Calculated properties

- the third intermediate in the aqueous cleavage of the Si-Ge bond of Si(GeH3)(OH)2-GeH3 (a cluster model of SiGe) by HF with HCl, 3 further explicit waters, etchant at 1 mol/L, its parts already together, associative path; at this point: with the bond broken and a new group on the center: B3LYP-D4/C-PCM Si–Ge distance to the leaving group 4.208 Å, length of the new Si-F bond 1.622 Å, angle of the new bond relative to the bond to the leaving group 79 °
- the first intermediate in the aqueous cleavage of the Si-Ge bond of Si(SiH3)2(OH)-GeH3 (a cluster model of SiGe) by OH⁻, 3 further explicit waters, etchant at 1 mol/L, associative path; at this point: adduct: B3LYP-D4/C-PCM Si–Ge distance to the leaving group 2.925 Å
- TS2 for the aqueous HO₂⁻ oxidation of the Si-Ge bond in the Si(GeH₃)(SiH₃)(OH)-GeH₃ cluster model of SiGe, 3 further explicit waters, etchant at 1 mol/L, multistep oxidation; at this point: Ge-O forms, Si-Ge breaks, O-O breaks and H transfer: B3LYP-D4/C-PCM Si–Ge distance to the leaving group 2.610 Å, modulus of the imaginary frequency ωi 409 cm⁻¹